{"formula": "Mg5Ba", "sg": "#191", "xc": "r2SCAN", "main component V_zz of the EFG tensor at Ba [×10²¹ V/m²]": -1.48, "Ba-site field-gradient asymmetry parameter": 0.00, "magnitude of C_Q(Ba) [MHz]": 8.46, "maximum barium nuclear quadrupole resonance (NQR) frequency [MHz]": 4.23}
{"formula": "PbCdSe2O8", "sg": "#148", "xc": "r2SCAN", "main component V_zz of the EFG tensor at Pb [×10²¹ V/m²]": -2.11, "Pb-site field-gradient asymmetry parameter": 0.00, "main component V_zz of the EFG tensor at Cd [×10²¹ V/m²]": -1.98, "Cd-site field-gradient asymmetry parameter": 0.00, "main component V_zz of the EFG tensor at Se [×10²¹ V/m²]": -1.28, "Se-site field-gradient asymmetry parameter": 0.00}